Simulation summary

* orthorhombic In5N2PAs2 (#44), neutral V_N, 30-atom supercell, referenced to the pure elements: DFT-r2SCAN defect formation enthalpy ΔHf 1.14 eV
* rhombohedral SrHfP2 (#160), neutral V_Sr, 28-atom supercell, referenced to the pure elements: DFT-r2SCAN defect formation enthalpy ΔHf 3.75 eV
* Sn4GeSe10 (P-3m1), neutral Se vacancy (site 5 of 5), 45-atom cell, from the pure elements: rVV10 defect formation enthalpy ΔHf 0.87 eV
* InGaAs2 (P-4m2), neutral Ga-on-In antisite, 32-atom cell, from the pure elements: DFT-r2SCAN defect formation enthalpy ΔHf -0.12 eV
* tetragonal Ba2Au4Zn3Ga (#115), neutral H_i, 30-atom supercell, referenced to the pure elements: DFT-HSE06 (remark: doubtful: it includes the strain energy of another functional's geometry) defect formation enthalpy ΔHf 0.16 eV
* rhombohedral Ba8Pd3Cu (#166), neutral Pd_i, 24-atom supercell, referenced to the pure elements: SCAN+rVV10 (remark: doubtful: it includes the strain energy of another functional's geometry) defect formation enthalpy ΔHf -1.01 eV
* rhombohedral NbWTi2C4 (#166), neutral V_W, 32-atom supercell, referenced to the pure elements: DFT-PBEsol defect formation enthalpy ΔHf 4.21 eV
* tetragonal Li2MgTiO4 (#119), neutral Ti_Mg, 40-atom supercell, referenced to the pure elements: DFT (LDA) (remark: doubtful: it includes the strain energy of another functional's geometry) defect formation enthalpy ΔHf -0.82 eV
* monoclinic Pd3AuTe8 (#12), neutral V_Pd (site 2 of 2), 36-atom supercell, referenced to the pure elements: MACE-MPA-0 (machine-learned potential) defect formation enthalpy ΔHf 1.30 eV
* trigonal ordered Ba0.25Ca0.75Al2 (#156), neutral V_Ca (next to 12 Al and 4 Ca), 36-atom supercell, referenced to the pure elements: DFT-PBEsol defect formation enthalpy ΔHf 2.17 eV
* LiLuPdGe (F-43m), neutral Pd vacancy, 32-atom cell, from the pure elements: DFT-r2SCAN defect formation enthalpy ΔHf 1.86 eV
* NpSi3 (P4/mmm), neutral Si vacancy (site 2 of 2), 32-atom cell, Si-rich: MS1 (remark: doubtful: it includes the strain energy of another functional's geometry) defect formation enthalpy ΔHf 1.54 eV
* α-CaB2H8 (Fddd), neutral H vacancy (site 1 of 2), 44-atom cell, from the pure elements: DFT-r2SCAN defect formation enthalpy ΔHf 1.77 eV
* trigonal Ba2Pt3Zn6 (#157), neutral H_i, 33-atom supercell, referenced to the pure elements: r²SCAN+D3(BJ) defect formation enthalpy ΔHf -0.35 eV
* Hf3MoFe8 (Cm), neutral Fe vacancy (site 2 of 4), 36-atom cell, from the pure elements: DFT-PBEsol defect formation enthalpy ΔHf 2.86 eV
* rhombohedral Sc8Ge3BiTe4 (#166), neutral V_Sc (next to 1 Bi, 2 Ge and 3 Te), 32-atom supercell, referenced to the pure elements: DFT-r2SCAN defect formation enthalpy ΔHf 3.22 eV